{"compound": "C5FeO5", "space_group": "C2/c", "system": "at 3 GPa", "method": "r²SCAN+D3(BJ)", "remark": "doubtful", "mean electron effective mass [m_e]": 3.47}
{"compound": "Sr2S3", "space_group": "No. 2", "method": "r²SCAN", "mean electron effective mass [m_e]": 0.45}